Calculated properties

Ru2Pt [I4/mmm] / DFT-PBEsol / basal-plane ρλ: 4.358 10⁻¹⁶ Ω m² / (ρλ)_c: 9.772 10⁻¹⁶ Ω m²